First-principles data

Formula & Space group & Case & Method & Remark & Result \\
\hline
bare TiN(100) & - & reaction [C6H13S]* + Ru(EtCp)2 → EtCp* + [C6H13S]Ru(EtCp) (Ru(EtCp)2 = bis(ethylcyclopentadienyl)ruthenium) at a full inhibitor layer of hexanethiol (bound by HexSH → C6H13S* + ½ H2; 5.6 per nm²), less one molecule per cell,, 1.78 nm² cell & rev-vdW-DF2//r²SCAN+rVV10 & not checked against measurements; from a constrained structure, not a true saddle & E$_{TS}$ − E(separated reactants) 5.63 eV; activation energy E$_a$ referenced to the adsorbed state 6.19 eV \\
corundum (Al$_2$O$_3$) & - & As$_{O}$, in the q = +1 charge state & r2SCAN & - & O Bader charge (one atom, 2.8 Å from the defect center) -1.69 e; O Bader charge (one atom, 2.9 Å from the defect center) -1.67 e; O Bader charge averaged over 4 atoms located 3.0 Å from the center of the defect -1.67 e; Al Bader charge (one atom, 3.1 Å from the defect center) 2.51 e; O Bader charge (one atom, 3.3 Å from the defect center) -1.68 e; Al Bader charge (one atom, 4.3 Å from the defect center) 2.50 e \\
extra H atom at an interstitial site near the amorphous Al$_2$O$_3$/amorphous InGaZn$_4$O$_7$ interface & - & z = 4.5 Å into a-Al$_2$O$_3$ (z = 0 at interface 1), nearest bonded atoms 1 O at q = +1 and 2 Al at q = -1 & TASK & one site in one model; one charge is only metastable; the same calculation in HSE06 missed its lab check & ε(+1/0) − E$_{VBM}$, a-InGaZn$_4$O$_7$ 4.94 eV; ε(+1/-1) − E$_{VBM}$, a-InGaZn$_4$O$_7$ 2.89 eV \\
elementary step TiCl$_3$* → TiCl$_2$* + Cl* on the Al-terminated (110) surface of γ-TiAl & - & - & r²SCAN+rVV10//rev-vdW-DF2 & this method puts whole depositions too far uphill; the energy of spin polarization is rev-vdW-DF2's; the slab's lower magnetic state isn't used & reaction energy for separately adsorbed reactants and products 0.39 eV \\
HfZrO$_4$ & Pc & La$_{Hf}$, polar orthorhombic phase, Hf and Zr in alternate (001) planes, charge +2, spin 3/2, about C1 symmetry, nucleus: O with 2 Hf at 2.14 to 2.19 Å, 1 O at 2.29 Å and 1 Zr at 2.31 Å, with the most spin & PBEsol on HSE06 geometries & a lower, rearranged state exists; the defect's images may have set the spin's place & Fermi contact hyperfine coupling a$_{iso}$ of ¹⁷O -11.3 MHz; oxygen-17 anisotropic hyperfine constant b, defined by A∥ = a + 2b -24.1 MHz; ¹⁷O quadrupolar coupling constant C$_Q$ -6.37 MHz; spin-up minus spin-down electron count in the atom's Voronoi cell 0.497 electrons \\
H* on Ir(111) with 15.5 pre-adsorbed Si* per nm² & - & 1.61 nm² of surface per periodic cell & RPBE//rev-vdW-DF2 & the same calculation in rev-vdW-DF2 missed its lab check on clean surfaces & formation energy E$_f$ with respect to gaseous H$_2$ 0.10 eV \\
single-layer MoS$_2$ stacked on polar single-layer CuInP$_2$Se$_6$ & - & (2×2) on (1×1), polar sheet strained to be commensurate, its out-of-plane polarisation away from the MoS$_2$ stacked on its non-Cu side & optB86b-vdW & not checked against measurements & vacuum-aligned VBM (upper-side vacuum) -5.790 eV; E$_{CBM}$ − E$_{vac}$ (top side) -4.749 eV \\
Ru(EtCp)2 adsorbed on bare Ti(0001) & - & not dissociated, surface concentration 0.84E14 cm-2 & r²SCAN+rVV10 & partly dissociated, with a bond stretched by over 18%; may include a change of the slab's magnetic state; the slab's magnetism is unchecked; the slab's magnetism is probably much exaggerated; at best metastable, as a reacted form is lower in r2SCAN+rVV10; some Bader basins are ill defined & net atoms-in-molecules (Bader) charge on the adsorbate -3.16 e \\
amorphous mixed oxide of indium, gallium and zinc in the atomic proportions 1:1:4 & - & O atom (bonded to 2 In and 2 Zn; 3.74 Å from the defect) at interstitial H (charge +1; as a hydroxyl; nearest metals Ga at 2.5 Å, Zn at 2.5 Å, Zn at 2.6 Å, Zn at 2.7 Å and In at 2.8 Å) & r2SCAN & not checked against measurements; a learned potential made the glass; without the cell's charged background, about 0.2 eV higher per unit of positive charge; with the core hole its sign may differ & initial-state O 1s core-level binding energy shift relative to the O average in the defect-free film 0.44 eV; initial-state oxygen 1s core-electron binding energy minus that of the same atom without the defect 0.35 eV \\
LiSrGe$_2$ & Pnma & geometry optimized at the r²SCAN level, axis convention b < a < c & r²SCAN + Boltzmann transport with a constant mean free path & not checked against measurements & three-axis average of the transverse orbital MR at a field-mean free path product of 100 T nm 0.73 %; three-axis average of the transverse orbital MR at a field-mean free path product of 1000 T nm 37 %; longitudinal orbital magnetoresistance Δρ/ρ at Bℓ = 100 T nm, averaged over three axes 0.42 %; longitudinal orbital magnetoresistance Δρ/ρ at Bℓ = 1000 T nm, averaged over three axes 13 % \\
wurtzite AlN(0001) film sandwiched between Ni-terminated NiAl(001) electrodes under short-circuit conditions & - & ferroelectric: 8 cation layers, single domain, electrodes: CsCl-type NiAl strained to the ferroelectric, interfaces: abrupt & RPBE on r²SCAN+rVV10 geometries & not checked against measurements; the electrode is strained by up to 6.0% & internal electric field along the film normal (positive along the polarization) -3.2 MV/cm \\
amorphous mixed oxide of indium, gallium and zinc in the atomic proportions 3:1:2 & - & O atom (neighbours Ga at 1.84 Å (which has 4 O), In at 2.08 Å (5 O), In at 2.23 Å (6 O); 3.3 Å from the defect) at an O vacancy holding one H (charge 0; as H on metal; the missing O was bonded to 2 In, 1 Ga and 1 Zn; nearest metals Zn at 1.9 Å, Ga at 2.0 Å, In at 2.1 Å, In at 2.2 Å and Ga at 3.7 Å) & r2SCAN & a learned potential made the glass; it may ionize in a larger cell; this form is never the stable one in HSE06 & l = 0 component of the spin population in the atom's PAW augmentation sphere 0.006 electrons; spin-up minus spin-down p occupancy of the atom's PAW sphere 0.028 electrons \\
TiSi$_2$ & Fddd & Pt in solid solution, rich limits from the elemental reference phases or the onset of spontaneous vacancy formation, neglecting secondary compound phases & PBEsol on r²SCAN geometries & the same calculation in r2SCAN missed its lab check; this route is in doubt & Q (V_Si mechanism, equilibrium, Ti-rich, from the most stable site) 2.18 eV; activation energy for Si-vacancy-mediated diffusion at equilibrium under Si-rich conditions, referenced to the most stable site 4.88 eV \\
a 3-atom Mo cluster on bare RuAl(110) & - & lowest heaped or upright form & PBEsol & - & shortest Mo-Mo distance in the cluster 2.20 Å; d$_{min}$(Ru_surf) 2.40 Å; q$_B$(cluster) 0.23 e; μ$_{spin}$(cluster), Hirshfeld 0.0 μ_B; E$_{adh}$, frozen free-cluster reference (positive = bound) 8.41 eV \\
carbon-doped oxide (SiCOH) with one CH3 for every three Si (amorphous Si$_{30}$C$_{10}$O$_{55}$H$_{30}$ model) & - & reaction Si-CH3 + NH3 → Si-NH2 + CH4 of one molecule with one Si-CH3 bond, at one 1.83 Å Si–C linkage selected for a low-energy final state, target Si bonded to 3 O and 1 C, leaving C to 3 H and 1 Si, with Si–C–X angles of 109°, 112° and 113° & r²SCAN+rVV10 & not checked against measurements; the glass is a bond-switching model & insertion energy of the intact molecule from the gas phase to a site beside the bond in the empty glass -0.03 eV \\
gaseous LaCl3(OH2)⁺ & - & doublet, cation of: aquatrichlorolanthanum & ωB97X-D3(BJ) & - & zero-point vibrational energy 0.746 eV; maximum harmonic wavenumber ν̃_max 3852 cm-1 \\